DFT results

With r2SCAN, we obtain for Zr3RuCu2 [#123] a width of hyperbolic range of 0.00 eV and a mean interband ε2 from 800 to 2500 nm of 38.
With r2SCAN, we obtain for Pt5Cu2In [Pbam] a width of hyperbolic range of 0.00 eV and a mean interband ε2 from 800 to 2500 nm of 63.
With r2SCAN, we obtain for Ni6GeAs [P4/mmm] a width of hyperbolic range of 0.00 eV and a mean interband ε2 from 800 to 2500 nm of 44.
With r2SCAN, we obtain for NiPd2Ga8 [#12] a width of hyperbolic range of 0.00 eV and a mean interband ε2 from 800 to 2500 nm of 56.
With r2SCAN, we obtain for Hf4NiPt [#97] a width of hyperbolic range of 0.00 eV and a mean interband ε2 from 800 to 2500 nm of 63.
With r2SCAN, we obtain for Mg8IrPt2 [C2/m] a width of hyperbolic range of 0.00 eV and a mean interband ε2 from 800 to 2500 nm of 38.
Calculations on ZrTi2NbN4 [P2/m] with r2SCAN yield a width of hyperbolic range of 0.00 eV and a mean interband ε2 from 800 to 2500 nm of 31.
With r2SCAN, we obtain for AlZr6N4 [#63] a width of hyperbolic range of 0.00 eV and a mean interband ε2 from 800 to 2500 nm of 38.